## cleavage of the GaBr–O bond in gas-phase GaOBr
B2GP-PLYP-D3(BJ)//ωB97X-D3(BJ) results
remark: not checked against measurements
bond cleavage energy at 0 K: 3.20 eV

## gas-phase reaction Mo((CH3)3CN)2(N(CH3)2)2 → Mo((CH3)3CN)2(N(CH3)2) + N(CH3)2
PBE0-D3(BJ) results
remark: not checked against measurements
molar enthalpy of reaction at 298 K: 303.2 kJ mol⁻¹
reaction entropy at 298 K and 1 bar: 201 J/(mol K)

## gas-phase dissociation allyl⁺ → C2H3 + CH2⁺, parent molecule: allyl radical
ωB97M-V//ωB97X-D3(BJ) results
remark: not checked against measurements
dissociation energy at 0 K: 7.61 eV

## CH₂CHCCH₂O(a) → CHCHCCH₂O(a) + H(a) on the Ru(10-15) facet
optB88-vdW//rev-vdW-DF2 results
remark: the same calculation in rev-vdW-DF2 missed its lab check
forward activation barrier from the adsorbed reactant: 0.35 eV

## clean a-InGaZnO₄ slab, surface Zn atom (bonded to 3 O, and to C of the adsorbate; 1.0 Å below the adsorbate-free surface's top heavy atom) beside intact adsorbed AlEt3, coverage 0.86 × 10¹⁴ cm⁻²
r2SCAN ΔSCF on r2SCAN+rVV10 geometries results
remark: its lab check passed, but had no case like this; one small patch, and a learned potential made the glass; at best metastable, as a reacted form is lower
Zn 2p3/2 CLS relative to the substrate component: 0.67 eV
initial-state contribution to the Zn 2p3/2 core-level shift relative to the substrate peak: 0.72 eV
ΔBE_final(Zn 2p3/2) vs. substrate peak: -0.05 eV

## gas-phase ion-pair formation e⁻ + Ga(CH2tBu)Cl2 → GaCl2⁻ + CH2tBu⁺ (rearranged) + e⁻
r2SCAN-D4//ωB97X-D3(BJ) results
remark: not checked against measurements
thermochemical threshold E_th(0 K): 6.42 eV

## elemental silicon, interstitial Ti (Tiᵢ), charge +1, spin 3/2, about Td symmetry, nucleus: Si with 4 Si at 2.33 to 2.36 Å, 4.8 Å from the atom with the most spin, mean of 4 alike
DD-PBE0 on HSE06 geometries results
atomic spin population (Voronoi partitioning): 0.013 electrons

## oxygen vacancy near the a-Al₂O₃/a-InGa₃Zn₂O₈ interface, interface 1, depth 5.0 Å into a-InGa₃Zn₂O₈, CN(Ga) = 2, CN(Zn) = 2
HSE06 results
remark: one site in one model; one charge is only metastable; the glass itself may hold the carrier; includes a wider rearrangement of the stack; not converged with the cell's size; a lower structure may be missing; this method missed its lab check
E(+2/+1) − E_V, with E_V of amorphous InGa₃Zn₂O₈: 3.02 eV
E_CBM(a-InGa₃Zn₂O₈) − ε(+2/+1): -0.16 eV
E(+2/+1) − E_V, with E_V of amorphous Al₂O₃: 2.79 eV
E_CBM(a-Al₂O₃) − ε(+2/+1): 2.65 eV

## AuCuSn in I4/mmm, #139
PBEsol + Boltzmann transport results
remark: the same calculation in r2SCAN missed its lab check
electron mean free path λ along a at 295 K, from the ρλ product and the phonon-limited resistivity: 10.6 nm
electron mean free path λ along c at 295 K, from the ρλ product and the phonon-limited resistivity: 10.8 nm
current-weighted average electronic mean free path in the a direction at 295 K: 11.4 nm
current-weighted electron MFP along c at 295 K: 11.3 nm

## atomic O adlayer on Al-terminated Al₃Ta(110), 1.4 nm² of surface per periodic cell
rev-vdW-DF2 results
remark: not checked against measurements
ΔE_f per adsorbate at 0.7 nm^-2 vs. O₂(g), mean: -3.98 eV

## cubic diamond (carbon), substitutional O dopant (O_C), charge -1, spin 1/2, about Cs symmetry, nucleus: C with 4 C at 1.47 to 1.55 Å, 1.47 Å from the atom with the most spin, mean of 2 alike
r2SCAN on HSE06 geometries results
remark: in a test radical the isotropic part was over 25% off the all-electron value
A_iso(¹³C): -24.5 MHz
axial component b of the carbon-13 hyperfine tensor (A∥ = a + 2b): 1.06 MHz

## Ce-substituted Pca2₁ Hf₀.₅Zr₀.₅O₂, 6.25% of cation sites, (111) film, +3% biaxial strain, one Hf₁₅Zr₁₅Ce₂O₆₄ SQS, lowest-barrier unconstrained switching path found, 32 f.u.
r2SCAN results
remark: not checked against measurements
ΔE_sw (switching barrier): 3.6 meV per formula unit

## amorphous mixed oxide of indium, gallium and zinc in the atomic proportions 1:3:6, Zn atom (bonded to 3 O and 1 H; to 4 O without the defect; 1.84 Å from the defect) (the higher in coupling of 2 such) at an O vacancy holding one H (charge +1; as H on metal; the missing O was bonded to 1 Ga and 3 Zn; nearest metals Zn at 1.7 Å, Zn at 1.9 Å, Zn at 2.2 Å, Ga at 2.9 Å and Zn at 2.9 Å)
r2SCAN results
remark: such values missed their lab check; a learned potential made the glass; the sign means little, as η is near 1
C_Q(⁶⁷Zn): 23.5 MHz
η_Q: 0.97

## a shorted capacitor of monoclinic (P21/c) ZrO2 (001) between Ti-ended TiN(111) electrodes, 8 cation planes thick, clamped to the polar phase's lattice, twofold axis a along the polar phase's long axis, rock-salt TiN strained to fit the film, abrupt single-domain model
PBEsol on r2SCAN+rVV10 geometries results
remark: not checked against measurements
out-of-plane E-field magnitude inside the film: 0.0 MV/cm

## CH₃I(a) → CH₃(a) + I(a) on the W(110) facet
r2SCAN+rVV10//rev-vdW-DF2 results
remark: the same calculation in rev-vdW-DF2 missed its lab check
forward activation barrier from the adsorbed reactant: 0.26 eV
transition-state energy referenced to the vapor-phase reactant: -1.17 eV

## copper dialuminide in I4/mcm, #140, Sn diffusion via vacancies, substitutional on the Al site, paired with V_Al
RPBE on r2SCAN geometries results
remark: the same calculation in r2SCAN missed its lab check; an upper bound
diffusion activation energy at constant vacancy concentration: 0.46 eV

## α-quartz silicon(IV) oxide, Si-site Tc (Tc_Si), charge +2, spin 1/2, about C2 symmetry, nucleus: O with 2 Si at 1.58 to 1.62 Å, 3.91 Å from the atom with the most spin, mean of 2 alike
PBEsol on HSE06 geometries results
isotropic ¹⁷O hyperfine constant A_iso: -0.46 MHz
A_dip(¹⁷O) (A∥ = A_iso + 2A_dip): -0.67 MHz
¹⁷O nuclear quadrupole coupling e²Qq/h: -5.19 MHz
atomic spin population (Voronoi partitioning): 0.002 electrons

## GeSi₃ in P-4m2, #115, Si-site Ag (Ag_Si), ordered alloy, 2g site coordinated by 2 Si and 2 Ge, mean distance 2.38 Å
HSE06 results
remark: this method missed its lab check
upper limit of the stable charge-state range: 1 e
lowest stable charge state: -1 e

## the aqueous cleavage of the Si-Si bond of Si(OH)3-SiH3 (a cluster model of silicon) by water, no further explicit waters, etchant at 1 mol/L, direct path with no adduct
B3LYP-D4/C-PCM results
remark: this method missed its lab check
ΔG at 25 °C from the lower to the upper of the two points defining the ωB97M-V barrier: 168.7 kJ mol⁻¹

## reaction Rh(cod)(Cp)* → Rh(cyclo[CH2CH2CHCHCH2CHCHCH])(Cp)* + H* on Rh(111) precovered with 5.1 H per nm², 1.57 nm² cell, cod: 1,5-cyclooctadiene
rev-vdW-DF2 results
remark: this method missed its lab check on clean surfaces' barriers; any barrier to entering the layer is left out
transition-state energy referenced to the vapor-phase reactant: -0.66 eV

## As DB (AsGaIn back-bonded) near Al₂O₃/In₀.₅Ga₀.₅As(001) with As termination, 1.4 Å into the In0.5Ga0.5As from interface 2, the lower As-terminated (001) face of In0.5Ga0.5As against Al2O3, total charge 0, reaction: As• + NH3 → As-NH2 + H
HSE06 + transition-state theory with a kT/h prefactor results
remark: one path at one site in one model; the bonds that change differ from those named; the released atom ends up bonded, not free; the products have a lower arrangement; not checked against measurements
log10(k_rev/s⁻¹) with zero-point energy correction at 125 °C: 7.3
log10(k_rev/s⁻¹) with zero-point energy correction at 400 °C: 9.8

## reaction CH3C(CH2)CH2* → tmm* + H* on N-terminated ε-TaN(10-11), tmm: trimethylenemethane
rev-vdW-DF2 results
d(C–H) at the transition state for the bond being cleaved: 1.57 Å
magnitude of the imaginary frequency at the transition state in the rigid-slab approximation: 996 1/cm
q_ads(TS), net Bader charge: -1.05 e
zero-point vibrational energy correction to the forward reaction barrier: -0.10 eV

## elementary step SiH₃N(CH₃)₂* → SiH₂N(CH₃)₂* + H* on Si-terminated MoSi₂(10-11) (hexagonal phase)
harmonic transition-state theory on rev-vdW-DF2 results
remark: this method missed its lab check on barriers
log10(k_f/s⁻¹) at 200 °C: 6.1
log10(k_f/s⁻¹) at 300 °C: 7.0
log10(k_f/s⁻¹) at 400 °C: 7.6
log10 of the reactive sticking probability at 300 °C: -4.9

## aluminium nitride, native Al interstitial (Alᵢ), charge 0, spin 1/2, about Cs symmetry, nucleus: Al with 4 N at 1.89 to 2.12 Å and 1 Al at 2.48 Å, 3.0 Å from the atom with the most spin, mean of 2 alike
HSE06 results
remark: the isotropic part lacks core polarization
²⁷Al principal hyperfine constant A_ii (smallest in magnitude): 24.6 MHz
intermediate-magnitude principal component of A(²⁷Al): 24.7 MHz
²⁷Al principal hyperfine constant A_ii (largest in magnitude): 50.4 MHz

## dizirconium silicide in I4/mcm, #140, Zr excess of 0.2 at.%
r2SCAN + dilute-defect thermodynamics results
remark: this method missed its lab check on diffusion in compounds; a lower path may exist
total effective activation energy (vacancy formation plus migration) for diffusion perpendicular to the c axis by Si vacancies at 300 °C: 5.96 eV
total effective activation energy Q for diffusion perpendicular to the c axis by the Si antisite/vacancy defect pair at 300 °C, sum of formation and migration terms: 12.16 eV
total effective activation energy Q for diffusion perpendicular to the c axis by the Zr antisite/vacancy defect pair at 300 °C, sum of formation and migration terms: 5.23 eV
in-plane (⟂ c) effective diffusion activation energy at 300 °C, divacancy mechanism, including formation and migration terms: 6.29 eV
in-plane (basal) effective diffusion activation energy for interstitial Si at 300 °C, sum of formation and migration energies: 7.49 eV
in-plane (basal) effective diffusion activation energy for interstitial Zr at 300 °C, sum of formation and migration energies: 5.56 eV

## gas-phase oxidative addition Ru(CH3)Cp(CO) + HCl → RuH(CH3)CpCl(CO)
PBE0-D3(BJ)//ωB97X-D3(BJ) results
remark: the same calculation in ωB97M-V missed its lab check on transition metals' reaction enthalpies; a species has a lower, rearranged form
enthalpy change from reactants to products at 298 K: -98.7 kJ mol⁻¹

## single B-for-Si substitution 4.6 Å deep in the Si/Ti-terminated C54-TiSi₂(131) slab, unit cell with a < b < c
RPBE on rescaled rev-vdW-DF2 geometries results
remark: the same calculation in rev-vdW-DF2 missed its lab check on pure metals
energy change on replacing one silicon atom with boron drawn from gaseous BH₃ less 3/2 H₂, the removed atom going to solid silicon: 0.85 eV

## gas-phase reaction Hf(CH₃O)₄ + HCl → Hf(CH₃O)₃Cl + CH₃OH
ωB97M-V//ωB97X-D3(BJ) results
remark: this method missed its lab check on transition metals' reaction enthalpies
enthalpy change from reactants to products at 298 K: -36.2 kJ mol⁻¹
ΔG of reaction at 100 °C and 1 bar: -43.5 kJ mol⁻¹
ΔG of reaction at 200 °C and 1 bar: -46.4 kJ mol⁻¹
ΔG of reaction at 300 °C and 1 bar: -49.4 kJ mol⁻¹
ΔG of reaction at 400 °C and 1 bar: -52.4 kJ mol⁻¹

## gas-phase negative ion formation via e⁻ + BH₃(OH₂) → BH₂(OH₂) + H⁻
ωB97M-V//ωB97X-D3(BJ) results
remark: not checked against measurements
thermochemical threshold E_th(0 K): 3.66 eV

## Ti(NMe2)4 adsorbed on β-Si3N4(0001) with 6.0 NH2 and 6.0 NH per nm², molecular adsorption, coverage 0.67 nm⁻²
r2SCAN+rVV10 results
N-H(surf)···N hydrogen bond length (shortest, H···N): 2.29 Å
largest-magnitude change in Ti-N bond length on adsorption (signed): 0.018 Å

## a regular Si-N bond near the interface of nitrided SiO2 on Si(001), 1.5 Å into the amorphous SiO2 from interface 1, total charge 0, reaction: Si-N + HF → Si-F + H-N
r2SCAN results
remark: one path at one site in one model; may include a change elsewhere in the stack; only H's modes are counted, with one too many at the saddle; not checked against measurements
change in forward barrier height due to zero-point energy, for hydrogen: 0.020 eV
ZPE correction to E_a,fwd with D in place of H: 0.014 eV
zero-point correction to the reverse barrier with hydrogen: -0.011 eV
change in reverse barrier height due to zero-point energy, D case: -0.008 eV
ZPE(final state) − ZPE(initial state), H isotope: 0.030 eV
zero-point vibrational energy (ZPVE) correction to the energy of reaction, deuterium case: 0.021 eV

## Pt in place of one Si atom 1.6 Å below the Ni/Si-terminated NiSi(010) surface, axes b < a < c
rev-vdW-DF2 results
remark: a host atom moved far off its site
vertical position of Pt above the clean surface's outermost atoms: -1.28 Å
distance of Pt from the ideal lattice position: 0.63 Å
nearest-neighbor Pt–Si distance: 2.33 Å
nearest-neighbor Pt–Ni distance: 2.47 Å
Bader charge on Pt: -0.93 e
maximum displacement of the host atoms: 1.40 Å